Crystal  Space group  Case  Functional  Remark  Result
In₃Y₆O₂  I4/mmm, no. 139  -  DFT-LDA  -  density of states within about 0.4 eV of the Fermi level 0.583 states/eV per atom
LaMnSiN  P4/nmm  spins ferromagnetic  HSE06 hybrid DFT  -  density of states within about 0.4 eV of the Fermi level 0.328 states/eV per atom; spin polarisation near the Fermi level -17.05 %; largest spin moment on one atom 3.087 μB
SnMo3SSe7  Pm  -  r2SCAN-L  -  density of states within about 0.4 eV of the Fermi level 0.255 states/eV per atom
AlIn₆P₃As₄  R3m, no. 160  under an applied pressure of 3 GPa  MS1  -  density of states within about 0.4 eV of the Fermi level 0.398 states/eV per atom
In₄Cu₉  P-43m, no. 215  under an applied pressure of 7.5 GPa  MN12-SX  -  density of states within about 0.4 eV of the Fermi level 0.138 states/eV per atom
Sb2As2Te3  Pm  -  r2SCAN+rVV10  -  density of states within about 0.4 eV of the Fermi level 0.164 states/eV per atom
BiLa₄As₂Te  P-1, no. 2  -  r2SCAN meta-GGA  -  density of states within about 0.4 eV of the Fermi level 0.315 states/eV per atom; energy relative to the P2/m order 33.41 meV/atom
PtFe₃Zr₈  C222, no. 21  [001], [010] shear strain component = +1.2%  r2SCAN meta-GGA  -  density of states within about 0.4 eV of the Fermi level 0.967 states/eV per atom; energy relative to the unstrained cell 0.125 meV/atom; shear stress 0.166 GPa
IrIn2  Fddd  -0.75% uniaxial strain along [100]  HSE06 hybrid DFT  -  density of states within about 0.4 eV of the Fermi level 0.395 states/eV per atom; energy relative to the unstrained cell 0.532 meV/atom; uniaxial stress, positive in tension -1.070 GPa
Cu2HgPbS3Se  P1  P1 order with 50% unlike pairs  DFT (PBEsol)  -  density of states within about 0.4 eV of the Fermi level 0.397 states/eV per atom; energy relative to the Cm order 1.000 meV/atom
Al₈PtHgGd₂Ge₄  C2/m, no. 12  -  HSE06 hybrid DFT  -  density of states within about 0.4 eV of the Fermi level 0.178 states/eV per atom; spin polarisation near the Fermi level 10.28 %; largest spin moment on one atom 7.122 μB
Ir₆WMoGe₈  R3, no. 146  under an applied pressure of 12 GPa  BEEF-vdW  -  density of states within about 0.4 eV of the Fermi level 0.503 states/eV per atom
ZrInN₂  R-3m, no. 166  -  DFT (PBEsol)  -  density of states within about 0.4 eV of the Fermi level 0.362 states/eV per atom; energy relative to the P4/mmm order 30.62 meV/atom
TiHf2NbO8  Cm  -  revTPSS  doubtful: the average over energy may be far from the value at the Fermi level itself, and can even change the other way  density of states within about 0.4 eV of the Fermi level 0.555 states/eV per atom
BaPtTeS6  P-31m  -  MS0  -  density of states within about 0.4 eV of the Fermi level 0.623 states/eV per atom; energy relative to the P312 order 110.3 meV/atom
V₄O₉  Pnma, no. 62  -  r2SCAN meta-GGA  doubtful: the average over energy may be far from the value at the Fermi level itself, and can even change the other way  density of states within about 0.4 eV of the Fermi level 0.170 states/eV per atom
Ge5Si5C2  Cm  +2.4% uniaxial strain along [010], other dimensions held  r2SCAN meta-GGA  -  density of states within about 0.4 eV of the Fermi level 0.099 states/eV per atom; energy relative to the unstrained cell 5.203 meV/atom; uniaxial stress, positive in tension 4.031 GPa
Ni₇Pd₂Fe₂Mn  Pmm2, no. 25  (001) in-plane biaxial strain of -3%  rMS-RPBEl  -  density of states within about 0.4 eV of the Fermi level 0.620 states/eV per atom; spin polarisation near the Fermi level -45.89 %; largest spin moment on one atom 3.579 μB
V5Mn6Si  Cmmm  -  r2SCAN meta-GGA  doubtful  density of states within about 0.4 eV of the Fermi level 0.430 states/eV per atom; spin polarisation near the Fermi level 37.24 %; largest spin moment on one atom 2.913 μB
CuLaS₃  R-3c, no. 167  -  AM05  -  density of states within about 0.4 eV of the Fermi level 0.415 states/eV per atom
HgCu₂GeTe₄  Aem2, no. 39  -  MS-PBEl  -  density of states within about 0.4 eV of the Fermi level 0.312 states/eV per atom
InSb₄Al₂N₇  R3m, no. 160  -  r2SCAN meta-GGA  -  density of states within about 0.4 eV of the Fermi level 0.253 states/eV per atom
AlMnNb  P6₃/mmc, no. 194  AFM, alternating (0001) planes  HSE06 hybrid DFT  -  density of states within about 0.4 eV of the Fermi level 0.724 states/eV per atom; largest spin moment on one atom 4.011 μB; energy relative to the ferromagnetic start 514.7 meV per Mn atom
Au₅Mg₅SrBa  Pmmm, no. 47  -  DFT (PBEsol)  -  density of states within about 0.4 eV of the Fermi level 0.452 states/eV per atom